First-principles data

The band of the Si-H stretch of SiH bonded to three Si (2 modes per cell) at the reacting site after the step Cl* + H* → HCl(g) (at two bonded surface atoms (Ge-Cl and Ge-H)) on otherwise H-covered Si(110) (1.3 nm² cell) was studied in r2SCAN+rVV10 (remark: not checked against measurements; this method's intensities are noisy on Si and Ge, and weak ones by twofold or more; the product may have lower forms), where its IR intensity per cell with the field normal to the surface equals 24 km/mol.

A C atom (in a molecule with no bond to the surface; bonded to 3 H and C; 2.9 Å above the adsorbate-free surface's top heavy atom) of intact adsorbed (3-aminopropyl)triethoxysilane on amorphous SiO2 surface with OH at an areal density of 4.1 nm⁻² (θ = 0.69 nm⁻²) was studied in PBEsol ΔSCF on r2SCAN+rVV10 geometries (remark: its lab check passed, but had no case like this; one small patch, and a learned potential made the glass; the surface is metastable, as it has a lower form), where its C 1s BE (vs. E_vac of the adsorbate-free surface, one-point calibration to experiment) equals 291.14 eV.

gaseous Hf(MeCp)2(OMe)⁻ (anion of: methoxobis(methylcyclopentadienyl)hafnium) was studied in ωB97M-V//ωB97X-D3(BJ) (remark: more diffuse functions might bind the anion more), where its ground-state 2S + 1 value equals 1.

AlB2-type VB2 (space group P6/mmm) ((11-20) top surface, current in that plane and perpendicular to [0001], single crystal with fully diffuse surfaces) was studied in r2SCAN + a Boltzmann size-effect model (remark: not checked against measurements; its bulk resistivity comes from a calculation that missed its lab check), where its square-wire resistivity at 295 K and 5 nm linewidth equals 26.2 μΩ-cm, its square-wire resistivity at 295 K and 10 nm linewidth equals 17.4 μΩ-cm and its square-wire resistivity at 295 K and 20 nm linewidth equals 12.9 μΩ-cm.

adsorbed H2 on Si-terminated CoSi2(111) was studied in detailed balance with unit sticking on optB88-vdW//rev-vdW-DF2 (remark: the same calculation in rev-vdW-DF2 missed its lab check on binding energies), where its log10 of the rate constant for desorption in s⁻¹ at 200 °C equals 11.1, its log10 of the rate constant for desorption in s⁻¹ at 300 °C equals 11.1 and its log10 of the rate constant for desorption in s⁻¹ at 400 °C equals 11.0.

a free-standing (101)-cut membrane of rutile-structured SnO2 (P42/mnm) comprising 5 cationic layers (clean slab) was studied in LDA on r2SCAN+rVV10 geometries (remark: not checked against measurements), where its surface energy σ (mean of both faces) equals 1.80 J/m^2, its energy relative to bulk rutile (P42/mnm) equals 611.4 meV per cation and its magnitude of the vacuum-level offset between the two faces equals 0.00 eV.

The etch step (*N)3SiF + HF(g) + NH3(g) → (*N)2SiF2 + *NH + NH3(g) (HF breaking the Si-N back bond, with NH3 as the proton's relay) on non-crystalline Si3N4 with surface concentrations [NH2] = 4.3 nm⁻² and [NH] = 4.3 nm⁻² (Si center, neighbors before reaction F (1.61 Å), N (1.74 Å), N (1.74 Å) and N (1.75 Å), scission of the 1.74 Å bond, 1.16 nm² cell) was studied in HSE06-D3(BJ)//r2SCAN+rVV10 (remark: not checked against measurements; one patch of a glass that a learned potential made; one site of one small amorphous model; the surface is metastable, as it has a lower form), where its energy change on co-adsorbing the two unreacted molecules (negative means bound) equals -1.42 eV.

Within HISS, defect-free O site near the all-amorphous interface of HfO2 on InGaZnO4 (3.3 Å into the amorphous HfO2 from interface 2, total charge +1, reaction: O-H → H on another O, sought towards the channel's middle) (remark: one path at one site in one model; the products have a lower arrangement; not checked against measurements) is found to have a reverse activation energy of 0.25 eV.

Within transition-state theory with Eckart tunneling on ωB97M-V//ωB97X-D3(BJ), the gas-phase reaction MoO2Br2 + Si(OH)(CH3)(OSiH3)2 → MoO2(OSi(CH3)(OSiH3)2)Br + HBr (second reactant: a molecular model of a silanol beside a methyl; surface modeled: a low-k organosilicate) (remark: not checked against measurements) is found to have a log10 per-collision reaction probability (HPL, 100 °C) of -11.4, a log10 per-collision reaction probability (HPL, 200 °C) of -10.7, a log10 per-collision reaction probability (HPL, 300 °C) of -10.2 and a log10 per-collision reaction probability (HPL, 400 °C) of -9.8.

Within HSE06-D3//r2SCAN+rVV10, O3 adsorbed on Ge(100)-(2×1) with one OH and one H per dimer, all OH on the same side of the row (coverage 0.78 per nm², reacted: split into O (on Ge) and O2 (on Ge), 1 O-O bond opened) (remark: not checked against measurements; other products may be lower) is found to have an adsorption energy of the reacted state relative to the gas-phase molecule (negative if exothermic) of -5.70 eV.

Within scalar-relativistic r2SCAN, the isolated neutral In–Sn diatomic system (for the lowest state found, signed by the polarity of the tin end) is found to have a net electric dipole at a pair distance of 1.4 Å of -0.20 D, a net electric dipole at a pair distance of 1.5 Å of -0.35 D, a net electric dipole at a pair distance of 1.6 Å of -0.49 D, a net electric dipole at a pair distance of 1.8 Å of -0.74 D, a net electric dipole at a pair distance of 2 Å of -0.97 D and a net electric dipole at a pair distance of 2.2 Å of -0.33 D.

Within RPBE ΔSCF on r2SCAN+rVV10 geometries, an F atom (in F3S; bonded to S; one of 3 alike) of reacted SF6 (split into F3S (on Ni) and 3 × F (on Si)) on clean NiSi(010) slab (Miller indices referred to the Pnma cell with b shortest) (θ = 0.89 nm⁻²) (remark: not checked against measurements; the thin slab distorts; the surface is metastable, as it has a lower form; other products may be lower) is found to have a F 1s core-electron binding energy shift (ΔCEBE) relative to F bound to S in an isolated SF6 molecule once the adsorbate-free substrate's work function is added of -3.70 eV.

Within CCSD(T)//ωB97X-D3(BJ), gaseous RhCl(NH2) (name: amidochlororhodium) (remark: not checked against measurements; a ground state's spin is unsure) is found to have an adiabatic ionization potential of 8.71 eV and an adiabatic electron affinity (AEA) of 2.43 eV.

Pca2_1 HfO2:(Y,Gd) with 3.12% Y and 3.12% Gd on the cation sublattice and 1.56% charge-compensating V_O on the O sublattice (no applied stress, random alloy modelled by one Hf30YGdO63 SQS, single-domain, axis convention: 1 the longest axis, 3 parallel to P on the fluorite-referenced branch) was studied in LDA (remark: not checked against measurements), where its C44 equals 90 GPa, its C55 equals 89 GPa and its C66 equals 127 GPa.

Within RPBE on r2SCAN geometries, Sc solute atom at an Ru lattice site, coherent TB on (111), in Ru (space group Fm-3m) (remark: not checked against measurements; the reference site may not be converged) is found to have a ΔE_seg (site adjacent to the fault plane, nearest position, negative = segregation favored) of 0.214 eV and a ΔE_seg (most favorable site near the fault, negative = segregation favored) of -0.109 eV.

The nearest metal to an H on metal at an O vacancy holding two H (charge 0) in amorphous InGaZnO4 generated with a cooling rate of 3 K/ps was studied in LAK ΔSCF on r2SCAN geometries (remark: not checked against measurements; a learned potential made the glass; some sites include a lasting rearrangement of the glass), where its Ga 2p XPS binding-energy shift from the element's average in the defect-free film (mean over 5 Ga-occupied sites) equals -0.02 eV, its Ga 2p binding energy minus its mean value in the defect-free film (minimum over 5 Ga sites) equals -0.25 eV, its Eb(Ga 2p, highest of 5 Ga sites) − Eb(Ga 2p, defect-free film mean) equals 0.20 eV, its Ga 2p XPS BE shift variability between sites where the probed atom is Ga (1 SD, n = 5) equals 0.16 eV, its In 3d XPS binding-energy shift from the element's average in the defect-free film (mean over 5 In-occupied sites) equals -0.01 eV and its In 3d binding energy minus its mean value in the defect-free film (minimum over 5 In sites) equals -0.31 eV.

Within ωB97X-D3(BJ), the gas-phase protolysis Co(tmeda)Cl2 + HCOOH → Co(tmeda)(HCOO)Cl + HCl (tmeda: tetramethylethylenediamine) is found to have a r(Co–O) for the bond formed in the first product of 1.95 Å, a Co–O Mayer bond order in the first product (new bond) of 0.65, a Co Hirshfeld charge (first product) of 0.33 e, a d(H–Cl) of the new bond in the second product of 1.28 Å and a Mayer bond order (MBO) of the newly formed H–Cl bond in the second product of 0.99.

An O atom (bonded to 3 In; 3.38 Å from the defect) at interstitial H (charge -1; as H on metal; nearest metals In at 1.9 Å, In at 2.1 Å, In at 2.9 Å, In at 3.0 Å and Zn at 3.4 Å) in amorphous phase of In-Ga-Zn-O with 4:1:1 cation stoichiometry was studied in LAK on r2SCAN geometries (remark: such values missed their lab check; a learned potential made the glass; usually not the lowest form at this charge), where its ¹⁷O quadrupolar coupling constant C_Q equals 3.01 MHz.

the aqueous complexation reaction Sc(HO2)2(H2O)4⁺ + HO2⁻ = Sc(HO2)3(H2O)3⁰ + H2O (ligand, in any protonation state: peroxide) was studied in ωB97M-V/SMD//B3LYP-D4 with no outer waters (remark: this method missed its lab check; the method's mean absolute error on like measurements is 8.1 log units), where its log10 K_assoc at T = 25 °C equals 10.5 and its ΔrG° at 25 °C equals -59.8 kJ mol⁻¹.

Si2H6 adsorbed on the Mo(111) surface was studied in rev-vdW-DF2 (remark: some starts fell apart, so it may be short-lived), where its ΔE_ZPE upon adsorption equals -0.06 eV, its adsorbate net charge from Bader charge analysis equals -0.80 e, its Δφ on adsorption at 1.2 nm² per adsorbate equals 0.07 eV and its largest harmonic frequency of the adsorbed species equals 2102 cm⁻¹.

the 180-degree domain wall lying in (010) in ferroelectric Pca21 Hf0.821Y0.089Nb0.089O2 (wall type with switched tetragonal distortion and zero relative shift of the polar layers, equivalent locally to Pbca, one random distribution of the cations, 168 sites in the model) was studied in r2SCAN+rVV10 (remark: not checked against measurements), where its wall energy equals -39 mJ/m² and its mean barrier for the wall to move one step, held flat (with oxygen crossing the cation plane) equals 270 mJ/m².

Within B2GP-PLYP-D3(BJ)//ωB97X-D3(BJ), the gas-phase dissociative ionization e⁻ + SnH2I → SnH2 + I⁺ + 2 e⁻ (remark: not checked against measurements) is found to have a thermodynamic threshold (T = 0 K) of 12.02 eV.

the gas-phase dissociative ionization e⁻ + AsCl2Br → AsCl2⁺ + Br + 2 e⁻ was studied in PBE0-D3(BJ)//ωB97X-D3(BJ) (remark: not checked against measurements), where its thermodynamic threshold (T = 0 K) equals 11.28 eV.

Within r2SCAN+rVV10, the reaction H* + H* → H2(g) (recombinative desorption) at neighbouring atoms of two dimers in one row (Ge-H and Ge-H) on H-covered Si0.5Ge0.5(001)-(2×1) under −2.0% epitaxial strain, commensurate with Si (A = 2.36 nm² per surface cell) (remark: this method missed its lab check on barriers; no saddle was found; one random arrangement of the alloy) is found to have a barrier height of 1.75 eV.

(001)-oriented polar orthorhombic Hf0.5Zr0.5O2 (space group Pca2_1) between short-circuited (110)-oriented tungsten electrodes (8 cation planes thick, ordered alloy, bcc W strained to fit the film, abrupt single-domain model, polarization counted from cubic fluorite, with Al in place of all the outermost cations and 1/2 O removed for each outermost cation at its top interface) was studied in LDA on r2SCAN+rVV10 geometries (remark: not checked against measurements; such voltages were far off in lab checks, mostly with the wrong sign), where its internal bias voltage at zero displacement field (top minus bottom electron barrier height) equals 0.14 V.

B2Ir5Sc2Si (space group P4/mbm) (relaxed using the r2SCAN functional) was studied in GGA-PBEsol, where its average Fermi velocity equals 4.99 ×10⁵ m/s.

Interstitial Cr in cubic BAs (space group F-43m) (neutral, 1e20 defects/cm³) was studied in r2SCAN + T-matrix and Boltzmann transport (remark: this method missed its lab check), where its ⟨τph-def⁻¹⟩ at 1.5 THz equals 0.47 ns⁻¹, its ⟨τph-def⁻¹⟩ at 2 THz equals 1.7 ns⁻¹, its ⟨τph-def⁻¹⟩ at 3 THz equals 19 ns⁻¹, its ⟨τph-def⁻¹⟩ at 4 THz equals 160 ns⁻¹, its ⟨τph-def⁻¹⟩ at 6 THz equals 120 ns⁻¹ and its ⟨τph-def⁻¹⟩ at 8 THz equals 88 ns⁻¹.

Within r2SCAN on r2SCAN+rVV10 geometries, a surface Rh atom (bonded to H and 9 Rh, and to Si of the adsorbate; 0.1 Å above the adsorbate-free surface's top heavy atom; one of 2 alike) beside reacted SiH2(NMe2)2 (split into C4H12N2Si (on Rh) and 2 × H (on Rh)) on clean Rh(111) (θ = 1.01 nm⁻²) (remark: other products may be lower) is found to have a Q_Bader of Rh (ground state) of -0.36 e and a Bader charge of Rh with the core hole (hole charge included) of -0.40 e.

yttrium and tantalum co-doped Hf0.5Zr0.5O2, antipolar orthorhombic phase (Pbca), at 6.25% and 6.25% of cation sites, respectively (unstressed, disorder represented by a single Hf14Zr14Y2Ta2O64 quasirandom cell) was studied in LDA (remark: not checked against measurements), where its relative energy (polar Pca2_1 phase = 0) equals -16.0 meV per formula unit.

the gas-phase dissociative electron attachment e⁻ + BHF → BF + H⁻ was studied in ωB97M-V//ωB97X-D3(BJ) (remark: not checked against measurements), where its thermodynamic threshold (T = 0 K) equals 1.18 eV.

Within LAK on r2SCAN geometries, Ge (Fd-3m) with B on 1.56% of the Ge sites (6.8×10²⁰ cm⁻³) (periodic array of neutral dopants, at the undoped r2SCAN lattice, no spin-orbit coupling, conduction band edge taken at L) (remark: the same calculation in HSE06 missed its lab check) is found to have a calculated energy gap change of the dopant-free host with an equal number of holes in a homogeneous neutralizing background of 0.003 eV, a shift of the absorption edge to higher energy in the dopant-free host with the same number of holes in jellium of 0.592 eV, an optical mass of the pristine host at the same hole density with compensating jellium of 0.297 mₑ and an unscreened intraband plasma energy ħω_p of the undoped host cell charged with an equal number of holes in jellium of 1.78 eV.

Pd_Si in 4H-CSi (Si(h) site, total magnetization 2 μ_B (q = 0) and 3 μ_B (q = -1)) was studied in HISS (remark: such values missed their lab check), where its spectral width of the emission at T = 0 K (e⁻ capture, initial q = 0) equals 0.38 eV and its 0 K emission peak width (FWHM) for capture of a VBM hole by the -1 charge state equals 0.36 eV.